Computed values

## the gas-phase dissociative ionization e⁻ + Hf(MeCp)(NMe2)3 → Hf(MeCp)(NMe2)2⁺ + NMe2 + 2 e⁻
B2GP-PLYP-D3(BJ)//ωB97X-D3(BJ) results
remark: not checked against measurements
thermochemical reaction threshold ΔE(0 K): 9.09 eV

## amorphous In-Ga oxide (In:Ga = 1:2), O atom (of a hydroxyl; neighbours Ga at 1.92 Å (which has 5 O), In at 2.27 Å (6 O); H at 0.978 Å; 0.98 Å from the defect) at interstitial H (charge -1; as a hydroxyl; nearest metals Ga at 2.3 Å, Ga at 2.6 Å, Ga at 2.7 Å, In at 2.8 Å and Ga at 3.1 Å)
LAK ΔSCF on r²SCAN geometries results
remark: a learned potential made the glass; metals trap two of the electrons, and in HSE06 such forms are almost never as stable as charge +1; includes a lasting rearrangement of the glass; without the cell's charged background, about 0.2 eV higher per unit of positive charge
ΔBE(O 1s) relative to the O mean in the defect-free film: 0.71 eV